harmonic transition-state theory on r2SCAN+rVV10//rev-vdW-DF2 run on dissociation of Mo(NH2)F2* into MoF2* and NH2* on Mo/N-terminated β-Mo2N(001) (remark: the same calculation in rev-vdW-DF2 missed its lab check on barriers) finished: 200 °C forward rate constant, log10(k/s⁻¹) = 3.7, 300 °C forward rate constant, log10(k/s⁻¹) = 5.3, 400 °C forward rate constant, log10(k/s⁻¹) = 6.4, log10 of the reverse rate constant in s⁻¹ at 300 °C, per site at unit coverages = 8.7
r2SCAN run on interstitial O at the asymmetric 33.6° grain boundary (-2 -13 5)/(-3 -3 2) (Σ33) in bcc Mo, site ranked 86 of 90 from the most stable by a learned potential, 0.72 solute atoms per nm² finished: d_min(O-Mo) = 1.94 Å, O solute Bader net charge = -1.27 e, Voronoi volume of the O solute = 10.1 Å³
r2SCAN run on C54 TiSi2(001)/Ti-terminated TiN(111) coincidence interface containing interstitial O, 1 solute atom/1.38 nm², supercell matching 7:19 surface cells, rotation θ = 4.2°, ε(TiN) = -3.1%, -3.6%, with a < b < c (remark: not checked against measurements; an idealized interface, with no sites tried inside the TiN; may not be fully relaxed; the host has moments that may be an artifact; the interface was relaxed in a higher electronic state; the conductor would break within itself first) finished: surface segregation energy of an interstitial solute from bulk TiSi2 onto the TiN fracture surface (< 0 when bound) = -4.46 eV
r2SCAN+rVV10 run on amorphous Al2O3 with 7.2 OH per 100 Å² of surface, reaction MoCl5 → MoCl4* + Cl* at a full inhibitor layer of ethanol (bound by EtOH + OH* → C2H5O* + H2O; 5.4 per nm²), less one molecule per cell,, 1.11 nm² supercell (remark: not checked against measurements; a surface atom is drawn up, over an unknown barrier; one patch of a glass that a learned potential made; the slab has a lower form) finished: reaction energy with the products still adsorbed, referenced to the separated reactants = 0.04 eV
r2SCAN+rVV10 run on bare W(110), inhibitor layer of ethanol (bound by EtOH → C2H5O* + ½ H2), 1.48 nm² cell, 0.7 molecules per nm² finished: average length of the O–W bonds anchoring the molecules to the surface = 2.19 Å, mean qB of the largest adsorbed fragment of each molecule = -0.65 e, supercell dipole moment change from the uninhibited surface, positive when the positive end points to the vacuum = 0.44 e Å
r2SCAN+rVV10 run on amorphous Si2N2O with 1.7 NH2, 3.4 OH and 3.4 NH per nm², band of the symmetric N-H stretch of NH2 bonded to Si (2 modes per cell), 1.2 nm² cell (remark: such values missed their lab check in r2SCAN+rVV10; one small patch, and a learned potential made the glass) finished: ω_harm (intensity-weighted mean) = 3511 1/cm, anharmonicity-corrected wavenumber (Morse model) = 3354 1/cm, harmonic wavenumber after deuteration (H → D) = 2540 1/cm
harmonic transition-state theory on RPBE//rev-vdW-DF2 run on TiCl* + * → Ti* + Cl* on Al-terminated Al3Ti(110), with * a surface site finished: 200 °C forward rate constant, log10(k/s⁻¹) = 0.6, 300 °C forward rate constant, log10(k/s⁻¹) = 2.7, 400 °C forward rate constant, log10(k/s⁻¹) = 4.1, log10 of the reverse rate constant in s⁻¹ at 300 °C, per site at unit coverages = 12.2
RPBE//r2SCAN+rVV10 run on fluorinated beta-Ga2O3(010), 11.6 F/nm², reaction Ga(hfac)2* + F* + Hhfac(g) → Ga(hfac)3* + HF(g) at a top Ga atom (originally bonded to 3 F and 2 O), 1.37 nm² surface cell (remark: not checked against measurements; a state may be metastable; crowded by its periodic images; the surface is metastable, as it has a lower form) finished: reaction energy ΔE for taking up the ligand = 1.54 eV
HSE06 on r2SCAN geometries run on BN (space group F-43m), 1/2[1-10](111) slip, on the shuffle plane, slip plane compressed equibiaxially by 2% (remark: not checked against measurements) finished: γus (normal and lateral relaxation) = 7247 mJ/m²
r2SCAN run on Al3Sc (space group Pm-3m), substitutional Co on the Sc site at a superlattice intrinsic stacking fault on the (111) plane, rigid-body shift (1/3)[-1-12] finished: m_Co at the fault-plane nearest site = 1.16 Bohr magnetons, μ(Co) far from the fault = 0.52 Bohr magnetons
HSE06 on r2SCAN geometries run on amorphous InGaZnO4 of low density (5.24 g/cm³), In atom (bonded to 5 O; 3.51 Å from the defect) at interstitial H (charge -1; as H on metal; nearest metals Zn at 1.6 Å, Zn at 1.7 Å, Ga at 2.7 Å, Zn at 3.1 Å and In at 3.1 Å) (remark: such values missed their lab check, which had only other elements; a learned potential made the glass; usually not the lowest form at this charge) finished: indium-115 quadrupolar coupling C_Q = -316 MHz
CCSD(T)//PBE0-D3(BJ) run on gas-phase reaction [Hf(SiH3)4]2 → 2 Hf(SiH3)4 (remark: not checked against measurements) finished: ΔH_298K of dissociation = 470.7 kJ mol⁻¹
PBEsol run on Mg_4/TiN(111)-Ti (clean surface, Ti-terminated), lowest total energy among the structures sampled, no cluster-surface reaction (remark: the same calculation in r2SCAN+rVV10 missed its lab check; the program warned about an electronic state; the slab's magnetism may be an artefact) finished: Eb/n relative to isolated adatoms (positive = attractive) = 0.09 eV, single-atom removal energy, referenced to an isolated adatom on the surface = 0.17 eV
r2SCAN-D4//ωB97X-D3(BJ) run on the gas-phase dissociative electron attachment e⁻ + BCl(OEt) → B(OEt)⁻ (as loosely held pieces) + Cl (remark: not checked against measurements) finished: thermochemical threshold Eth(0 K) = 2.49 eV
r2SCAN ΔSCF run on slab of orthorhombic Hf0.5Zr0.5O2 between the (001) faces of two tungsten electrodes, O atom (bonded to 2 Zr at 2.10 to 2.13 Å and 2 Hf at 2.15 to 2.35 Å; 4.4 Å into the orthorhombic Hf0.5Zr0.5O2 from the electrode's outer plane that the polarization points away from) in a stack (remark: atoms' shifts narrowly missed their lab check; one small model of the interface; the oxide's binding energies are probably too high) finished: XPS binding energy of O 1s with respect to the Fermi level, calibrated to a single experimental line = 531.66 eV
a collision-limit estimate on r2SCAN-D4//PBE0-D3(BJ) run on gas-phase reaction Ti(NH2)2(NMe2)2 → Ti(NH2)2(NMe2) + NMe2 (remark: not checked against measurements) finished: upper bound on log10(k∞/s⁻¹) at 200 °C = -14.6, upper bound on log10(k∞/s⁻¹) at 300 °C = -8.6, upper bound on log10(k∞/s⁻¹) at 400 °C = -4.5
CCSD(T)//PBE0-D3(BJ) run on gas-phase reaction MoO2(OH)2 → MoO2(OH) + OH (remark: not checked against measurements) finished: bond dissociation enthalpy (BDE) at 298 K = 445.4 kJ mol⁻¹
r2SCAN ΔSCF on r2SCAN+rVV10 geometries run on OH-terminated m-HfO2(-111) (terminal OH: 2.3 nm⁻², bridging OH: 2.3 nm⁻²), surface O atom (bonded to 2 H and Hf; donating an H bond to O; 0.2 Å above the adsorbate-free surface's top heavy atom) beside intact adsorbed (3-aminopropyl)triethoxysilane, adsorbed at a surface density of 0.76 × 10¹⁴ per cm² (remark: its lab check passed, but had no case like this; partly dissociated, with a bond stretched by over 18%; a bond of the surface opens) finished: binding energy Eb of the oxygen 1s level with respect to the vacuum level of the surface without adsorbates (calibrated to one measured line) = 538.98 eV, O 1s BE shift from the substrate signal = 3.78 eV, ΔBE_initial(O 1s) vs. substrate peak = 1.96 eV, ΔBE_final(O 1s) vs. substrate peak = 1.82 eV
rev-vdW-DF2 run on dissociation of Ni(CH3N(CH3)CH2C(CH3)O)* into Ni* and CH3N(CH3)CH2C(CH3)O* on Si-terminated NiSi2(111) (remark: this method missed its lab check; the surface itself rearranges; an earlier saddle may be higher) finished: activation energy from the adsorbed reactant = 0.62 eV
r2SCAN (VASP) run on GaAs (space group F-43m), N substituting for As at an extrinsic stacking fault (ESF) on (111), charge state 0, relative to its bulk site (remark: not checked against measurements) finished: site energy at 1.2 Å from the fault center toward the cation face (cubic stacking) = 0.020 eV, relative energy of the site in a hexagonally stacked layer 2.0 Å from the fault centre towards the anion-terminated face = 0.014 eV, site energy ΔE in a hexagonal (h) stacking environment, 4.5 Å from the centre of the planar defect towards the cation-terminated face = 0.016 eV, relative defect energy ΔE at a cubic (k) site 5.3 Å from the fault mid-plane towards the anion-polar face = 0.011 eV, relative defect energy ΔE at a cubic (k) site 8.6 Å from the fault mid-plane towards the anion-polar face = -0.002 eV
LAK on r2SCAN geometries run on amorphous oxide with a metal composition of In:Ga:Zn = 5:1:3, O atom (bonded to 1 In and 2 Ga; 1.65 Å from the defect) at interstitial H (charge -1; as a hydroxyl; nearest metals Ga at 2.4 Å, In at 2.4 Å, In at 2.7 Å, Ga at 2.9 Å and In at 2.9 Å) (remark: such values missed their lab check; a learned potential made the glass; the structure isn't a minimum in HSE06; metals trap two of the electrons, and in HSE06 such forms are almost never as stable as charge +1; includes a lasting rearrangement of the glass) finished: ¹⁷O quadrupolar coupling constant C_Q = 4.67 MHz
transition-state theory on CCSD(T)//PBE0-D3(BJ) run on gas-phase reaction ZrCp(NMe2)3 → ZrCpH(NMe2)2 + MeN=CH2 (remark: not checked against measurements) finished: log10 of the high-pressure-limit unimolecular rate constant k∞ in s⁻¹ at 200 °C = -7.8, log10 of the high-pressure-limit unimolecular rate constant k∞ in s⁻¹ at 300 °C = -4.2, log10 of the high-pressure-limit unimolecular rate constant k∞ in s⁻¹ at 400 °C = -1.7
ωB97X-D3(BJ) run on gaseous GeCl2(NMe2), name: dichloro(dimethylamido)germanium finished: Ge–Cl interatomic distance (central atom to ligand) = 2.168 Å, internuclear separation R(Ge–N) = 1.833 Å, bond angle ∠(Cl–Ge–Cl) = 107 degrees, ∠Cl–Ge–N = 105 degrees
HISS run on β-Si3N4 (space group P63/m), H_i-P_Si pair, total magnetic moment 0 μB for q = +2 and 1 μB for q = +1, metastable configuration at q = +1 (remark: one charge is never the lowest (negative U); the pair isn't bound at some charges; such values missed their lab check) finished: Franck–Condon shift dFC in charge state +2, from the geometry of charge state +1 = 2.09 eV, mean number of phonons emitted (Huang–Rhys factor) on relaxing in charge state +2 from the charge +1 geometry = 33, 1D effective phonon energy ħΩ, charge +2, +2/+1 CCD = 60 meV, Franck–Condon shift dFC in charge state +1, from the geometry of charge state +2 = 1.12 eV, mean number of phonons emitted (Huang–Rhys factor) on relaxing in charge state +1 from the charge +2 geometry = 18, 1D effective phonon energy ħΩ, charge +1, +2/+1 CCD = 55 meV
HSE06 run on AlN, Si_N, total spin moment of 3 μB in the +2 charge state and 2 μB in the +1 charge state (remark: the spin is unsure; such values missed their lab check) finished: Franck–Condon shift dFC in charge state +2, from the geometry of charge state +1 = 0.71 eV, mean number of phonons emitted (Huang–Rhys factor) on relaxing in charge state +2 from the charge +1 geometry = 13, 1D effective phonon energy ħΩ, charge +2, +2/+1 CCD = 45 meV, Franck–Condon shift dFC in charge state +1, from the geometry of charge state +2 = 0.75 eV, mean number of phonons emitted (Huang–Rhys factor) on relaxing in charge state +1 from the charge +2 geometry = 14, 1D effective phonon energy ħΩ, charge +1, +2/+1 CCD = 46 meV
r2SCAN run on IrO2 (space group P42/mnm), interstitial F diffusion, highest saddle point for 3D diffusion, F coordinated by 2 Ir and 4 O, host O displaced from lattice sites finished: shortest F-Ir interatomic distance = 1.88 Å, shortest F-O interatomic distance = 2.04 Å, F offset from the closest perfect-lattice O position (a vacancy) = 0.99 Å, fluorine hopping distance = 1.85 Å
r2SCAN run on Hf0.5Zr0.5O2 (polar orthorhombic Pca2₁) doped with Ca on 3.12% of the cation sublattice and charge-balanced by vacancies on 1.56% of O sites, (111) thin film, in-plane biaxial strain 0%, one Zr16Hf15CaO63 quasirandom supercell, homogeneous ferroelectric switching with the path passing through the tetragonal polymorph (remark: the same calculation in r2SCAN+rVV10 missed its lab check; real films switch at far lower fields) finished: forward-switching intrinsic Ec, from the steepest gradient of the energy–polarization path = 9.9 MV/cm, theoretical intrinsic coercivity from the steepest slope of the polarization-reversal path, backward = 9.2 MV/cm
LDA run on magnesium-doped wurtzite BeO (50% of cation sites), zero external stress, random alloy modelled by one Be24Mg24O48 SQS, no domain walls (remark: not checked against measurements) finished: piezoelectric tensor component d33 = 25.6 pm/V, piezoelectric tensor component d31 = -10.6 pm/V, piezoelectric tensor component d15 = -3.0 pm/V, thin-film piezoelectric coefficient d33,f along c, substrate-clamped = 12.16 pm/V
r2SCAN ΔSCF on r2SCAN+rVV10 geometries run on Ru(0001)-p(2×2)-O (θ = 1/4, hcp sites), Si atom (bonded to H and 3 N) of intact adsorbed SiH(NMe2)3, adsorbed at a surface density of 0.99 × 10¹⁴ per cm² (remark: its lab check passed, but had no case like this; at best metastable, as a reacted form is lower) finished: Fermi-referenced Si 2p3/2 XPS binding energy calibrated to a single measured peak = 101.40 eV
r2SCAN+rVV10 run on amorphous SiO2 with 4.1 OH per nm², band of the Si-O stretch of OH bonded to Si (mixed with the motion of the slab's own bonds; Si-O stretch of O bonded to Hf and Si; one mode per cell) at the reacting site before the step O-H* + (O)2HfCl2* → (O)3HfCl* + HCl (earlier: HfCl4 binds at O-H and loses Cl as HCl, then the grafted group loses Cl as HCl to another O-H), 1.5 nm² cell (remark: such values missed their lab check in r2SCAN+rVV10; one small patch, and a learned potential made the glass) finished: harm. freq. = 1004 1/cm, harmonic wavenumber after deuteration (H → D) = 985 1/cm
ωB97M-V//r2SCAN+rVV10 run on AsH3 adsorbed on germanium (100)-(2×1) terminated with one H per dimer atom, 0.78 intact molecules per nm² (remark: not checked against measurements) finished: energy of adsorption, negative when adsorption is favorable = -0.27 eV
DLPNO-CCSD(T)/CBS//B3LYP-D4 plus ωB97M-V/SMD solvation run on aqueous reaction with reactants H2O2 and Ge(SiH3)(OSiH3)3 and products H2O and Ge(OSiH3)4, undissociated solutes at 1 mol L⁻¹ in pure water, no explicit solvent molecules (remark: checked against only a few measurements) finished: G(products) − G(reactants) at 25 °C = -442.5 kJ mol⁻¹